Simulation summary

1. monoclinic Y4AlGe4 [C2/m]: DFT-r2SCAN heat of formation -0.89 eV atom⁻¹
2. triclinic AuSCl [P-1]: r2SCAN+rVV10 shifted to the HSE06 gap principal refractive index at 589 nm (axis inclined 39° to c) 2.56, n(589 nm) at 40° from the b axis 2.78, refractive index n at 40° from [100] (λ = 589 nm) 3.25